Computed values

## Bi₂TeS₂ (R3m, #160), S-site F, Wyckoff position 3a (0, 0, 0.83)
HSE results
transition level ε(+1/0) measured from the VBM: 1.16 eV
transition level ε(+1/0) measured down from the CBM: 0.00 eV

## AgGaGeS4 (I-4), Ag vacancy
r2SCAN with HSE06 band edges results
remark: further charges may be stable
transition level ε(0/-1) measured from the VBM: 0.47 eV
transition level ε(0/-1) measured down from the CBM: 2.60 eV